Within r2SCAN+U+rVV10, Bi2CoSnO6 in P21/c is found to have a V/N of 13.1 Å³ per atom. Sr2YPSe6 in P21 was studied in DFT (r2SCAN), where its mass per unit volume equals 4.27 g cm⁻³, its energy relative to competing phases equals 108 meV per atom and its cohesion energy equals 4.12 eV per atom. Within DFT (r2SCAN), ScZr3N5 in P-1, triclinic is found to have a V/N of 13.2 Å³ per atom. Ra2SiO4 in Pnma, orthorhombic was studied in DFT (r2SCAN), where its bulk modulus K equals 76 GPa. Within DFT (r2SCAN), Sn3Si3Bi in P-3, trigonal is found to have a heat of formation of 0.10 eV per atom. LiGd2HI4 in Pmma was studied in hybrid DFT (HSE06), where its computed minimum direct band gap equals 0.76 eV. Within r2SCAN+rVV10, BeMoO4 in P-3, trigonal (NSP calculation) is found to have a heat of formation of -2.33 eV per atom. Within DFT (r2SCAN), Ba3RuP3 in C2/m (remark: the magnetic order is undecided) is found to have a largest site-resolved magnetic moment of 0.25 Bohr magnetons, a J_s of 0.00 T, an absolute DOS spin polarization at E_F of 0.00 % and a magnetic energy difference ΔE = E_other − E_FM (lowest-energy other order) of -4 meV per magnetic atom.